First-principles data

germanium carbide (GeC) in Cm, #8 / PBEsol (remark: doubtful) / density of states within about 0.2 eV of the Fermi level: 0.095 states/eV per atom
NiCu2Zn in P4/mmm, #123, -0.8% [110] uniaxial strain / PBE / density of states within about 0.2 eV of the Fermi level: 0.289 states/eV per atom / mean Fermi velocity: 6.155 10⁵ m/s / energy relative to the unstrained cell: 0.481 meV/atom / uniaxial stress, positive in tension: -1.492 GPa